{"formula": "La3Al4Ge2", "sg": "C2/m", "case": "(010) surface, 8.6 Å film", "xc": "PBEsol", "computed E_gap [eV]": 0.00}
{"formula": "ScZrRu2", "sg": "Fm-3m, cubic", "case": "neutral ruthenium-on-zirconium antisite defect (Ru_Zr), 32-atom cell, from the pure elements", "xc": "OFR2", "remark": "doubtful: it includes the strain energy of another functional's geometry", "ΔEf [eV]": 2.62}
{"formula": "Nb3Mo3CN5", "sg": "P3m1, trigonal", "case": "boron atom occupying a carbon lattice site (B_C), 1 in 4", "xc": "PBEsol", "density of states within about 0.4 eV of the Fermi energy [states/eV per atom]": 0.435}
{"formula": "Sn2Si7C", "sg": "R3m, rhombohedral", "case": "neutral tin vacancy defect (Vac_Sn) (next to 3 C and 1 Si), 40-atom cell, from the pure elements", "xc": "r²SCAN", "ΔEf [eV]": 3.91}
{"formula": "ScAuIn", "sg": "P63/mmc", "case": "(10-10) surface, 12.4 Å film", "xc": "PBEsol", "density of states within about 0.2 eV of the Fermi energy [states/eV per atom]": 0.633}
{"formula": "Sc3BiSbTe", "sg": "C2, monoclinic", "xc": "r²SCAN", "theoretical density [g/cm³]": 6.287, "mean nearest-neighbour (NN) spacing [angstrom]": 2.938, "unit cell dimension a [angstrom]": 7.268, "unit cell dimension b [angstrom]": 12.60, "c-axis lattice parameter [angstrom]": 7.261, "β (conventional cell) [deg]": 109.5}
{"formula": "LiMnO2", "sg": "Fddd, orthorhombic", "case": "cadmium atom occupying a lithium lattice site (Cd_Li), 1 in 8", "xc": "PBEsol+U+SOC", "net μ_spin per cell [μB]": 1, "maximum atom-resolved spin moment [μB]": 4.570, "maximum magnitude of the site-projected orbital moment [μB]": 0.006}
{"formula": "AuCu2GaS4", "sg": "I-42m", "xc": "r²SCAN", "unit cell dimension a [angstrom]": 5.406, "c-axis lattice parameter [angstrom]": 10.47}
{"formula": "CsAgTeCl6", "sg": "P312", "case": "(11-20) surface, 10.4 Å film", "xc": "optPBE-vdW", "ionization energy [eV]": 6.43}
{"formula": "ordered FeSi0.75Ge0.25", "sg": "Im-3m, cubic", "xc": "HSE06", "remark": "doubtful: it includes the strain energy of another functional's geometry", "FeSi–FeGe mixing energy (Pm-3m endmembers as reference) [meV atom⁻¹]": 33.30}
{"formula": "V5Al", "sg": "Cmmm", "case": "(100) surface, 8.6 Å film", "xc": "BEEF-vdW", "computed E_gap [eV]": 0.00}
{"formula": "PtCu4", "case": "(001)-oriented film, about 7 Å thick", "xc": "r²SCAN", "density of states within about 0.2 eV of the Fermi energy [states/eV per atom]": 0.325}